DFT results

At the r²SCAN level, the Mg-Cu compound MgCu₂₆ in Fm3̄m shows a D_calc of 8.87 g/cm³, an energy above the convex hull of competing phases of 18 meV atom⁻¹, a cohesion energy of 3.81 eV atom⁻¹ and a D(E_F) of 0.29 per eV per atom.
According to r2SCAN+rVV10, La3PbO in Pm-3m has a D_calc of 8.22 g/cm³, an energy above the convex hull of competing phases of -5 meV atom⁻¹, a cohesion energy of 5.39 eV atom⁻¹ and a D(E_F) of 0.90 per eV per atom.
According to r²SCAN, ordered ZnTe₀.₀₆₂₅S₀.₉₃₇₅ in I4̄3m has a D_calc of 4.28 g/cm³, an energy above the convex hull of competing phases of 14 meV atom⁻¹ and a cohesion energy of 3.13 eV atom⁻¹.
According to r2SCAN+rVV10, Sr2CuO2Cl in R-3m has a D_calc of 4.05 g/cm³, an energy above the convex hull of competing phases of 30 meV atom⁻¹ and a cohesion energy of 4.92 eV atom⁻¹.
At the r²SCAN level, the Y-Ir-Cd compound Y₂Ir₂Cd in Immm shows a D_calc of 10.49 g/cm³, an energy above the convex hull of competing phases of -35 meV atom⁻¹, a cohesion energy of 5.47 eV atom⁻¹ and a D(E_F) of 0.60 per eV per atom.
At the r²SCAN level, the Y-Ir-Ga compound Y₂Ir₂Ga in Immm shows a D_calc of 10.44 g/cm³, an energy above the convex hull of competing phases of -21 meV atom⁻¹, a cohesion energy of 6.01 eV atom⁻¹ and a D(E_F) of 0.50 per eV per atom.
At the r²SCAN level, Ca₁₅CuS₁₆ (calcium copper sulfide) in I4/mmm shows a D_calc of 2.69 g/cm³, an energy above the convex hull of competing phases of 54 meV atom⁻¹ and a cohesion energy of 4.85 eV atom⁻¹.
According to r²SCAN, Ga₂₇GeAs₂₆ in F4̄3m has a D_calc of 5.27 g/cm³, an energy above the convex hull of competing phases of 9 meV atom⁻¹, a cohesion energy of 3.30 eV atom⁻¹ and a D(E_F) of 0.14 per eV per atom.
According to r²SCAN, NbSi₃₁ (niobium silicide) in I4̄3m has a D_calc of 2.44 g/cm³, an energy above the convex hull of competing phases of 149 meV atom⁻¹, a cohesion energy of 4.62 eV atom⁻¹ and a D(E_F) of 0.23 per eV per atom.
At the HSE06 level, Na₇Lu₈AgS₁₆ (sodium lutetium silver sulfide) in R3̄m shows a D_calc of 5.21 g/cm³ and an energy above the convex hull of competing phases of 5 meV atom⁻¹.
According to r2SCAN+rVV10, the Pa-Al compound Pa₃Al in I4/mmm has a D_calc of 13.33 g/cm³, an energy above the convex hull of competing phases of 35 meV atom⁻¹, a cohesion energy of 6.20 eV atom⁻¹ and a D(E_F) of 1.56 per eV per atom.
At the r²SCAN level, MgO (magnesium oxide) shows a D_calc of 3.63 g/cm³, an energy above the convex hull of competing phases of -1584 meV atom⁻¹ and a cohesion energy of 5.26 eV atom⁻¹. Measurements on it find a density of 3.6 g/cm³ (periclase, specific gravity) and a cohesive energy of 5.39 eV per atom.
According to r2SCAN+rVV10, the Sr-Rh-Sn compound SrRhSn₂ in Cmcm has a D_calc of 7.40 g/cm³, a cohesion energy of 4.39 eV atom⁻¹ and a D(E_F) of 0.426 per eV per atom.
According to r²SCAN, the Li-Sc-Tc compound LiSc₂Tc in Fm3̄m has a D_calc of 4.56 g/cm³, an energy above the convex hull of competing phases of 69 meV atom⁻¹, a cohesion energy of 4.05 eV atom⁻¹ and a D(E_F) of 0.51 per eV per atom.
At the r2SCAN+rVV10 level, OsB₂ (osmium boride) in P6₃/mmc shows a D_calc of 13.03 g/cm³, an energy above the convex hull of competing phases of 13 meV atom⁻¹, a cohesion energy of 7.22 eV atom⁻¹ and a D(E_F) of 0.33 per eV per atom. In experiments on OsB2 (orthorhombic, Pmmn), the density is 12.83 g/cm³ (theoretical density from lattice).